DFT results

Formula & Symmetry & Case & Method & Remark & Highest zone-center phonon [cm-1] \\
\hline
SrTiP2O8 & C2/m & - & PBEsol & without LO-TO splitting & 1170 \\
Ti & No. 191 & under uniaxial strain of -1.5% in the [0001] direction & PET-MAD-S 1.6 (machine-learned potential) & without LO-TO splitting & 223 \\
TiTaIn2 & P4/mmm & - & PBEsol & without LO-TO splitting & 227 \\
SbGa$_{2}$Al$_{2}$N$_{5}$ & No. 160 & - & SevenNet-l3i5 (machine-learned potential) & without LO-TO splitting & 740 \\
MoPt2 & Immm & -1.5% uniaxial strain along [100], other dimensions held & PBEsol & without LO-TO splitting & 194 \\
K$_{3}$In$_{2}$Br$_{5}$ & No. 139 & sheared by +1.12% between the [110] and [001] axes & HSE06 & without LO-TO splitting & 133 \\
Rh$_{2}$Ni$_{2}$Mg$_{3}$In & No. 69 & (100) biaxial strain, ε = -1.5% & r2SCAN & without LO-TO splitting & 355 \\
InGa$_{6}$P$_{7}$ & No. 160 & (0001) biaxial strain, ε = -1% & r2SCAN & without LO-TO splitting & 397 \\